DFT results

a-InGaZnO₄ (cooling rate 270 K/ps), O atom (bonded to 1 In, 1 Ga and 2 Zn; to 2 In, 1 Ga and 1 Zn without the defect; 3.74 Å from the defect) at interstitial H (charge -1; as a hydroxyl; nearest metals Ga at 2.5 Å, Zn at 2.6 Å, Zn at 2.7 Å, In at 2.7 Å and Zn at 2.8 Å); LAK on r2SCAN geometries (remark: such values missed their lab check; a learned potential made the glass; it may ionize in a larger cell; metals trap two of the electrons, and in HSE06 such forms are almost never as stable as charge +1; includes a lasting rearrangement of the glass); quadrupole coupling C_Q of ¹⁷O -2.85 MHz